First-principles data

Compound  Space group  Theory  Formation energy [eV per atom]
Li₂GaH₅  #141  r²SCAN  -0.2
ZnSnF4  P1  r²SCAN  -2.5
Eu₂GeOsO₈  #5  r²SCAN  -2.2
CeEuCo₄Si₄  #123  r²SCAN  -0.6
RbCaZnBr5  C2/c  r2SCAN+rVV10  -1.7
Lu6Si4O17  P2/c  r²SCAN  -3.6
Ba₃Ag₂Zn  #62  r²SCAN  -0.2
CsNaVCl₆  #5  r2SCAN+U+rVV10  -1.6
Ni₅GaAl₄  #123  r²SCAN  -0.6
TaV₄Mo₅  #123  r²SCAN  -0.1
SeI₂Cl₆  #15  r2SCAN+rVV10  -0.3
LaAuSn₂  #11  r²SCAN  -0.7
MnIrS3  R-3  r²SCAN  -0.7
IrPdSn4  P4/mmm  r²SCAN  -0.3
CaLa₂Cu₉  #166  r²SCAN  -0.1
Sn3Sb  Imm2  r2SCAN+rVV10  0.1